DFT results

compound & symmetry & system & method & mean atomic volume [Å³ per atom] \\
\hline
GeSiO4 & C2 & +1.2% uniaxial strain along [100] & DFT-PBE & 16.4 \\
BaSrTi2O6 & Amm2 & - & DFT-PBEsol & 12.3 \\
Zn3SSeTe & Cm & - & DFT-PBE & 24.1 \\
hexagonal TaNbN2 & P-6m2 & - & PET-OMAD-S (machine-learned potential) & 10.4 \\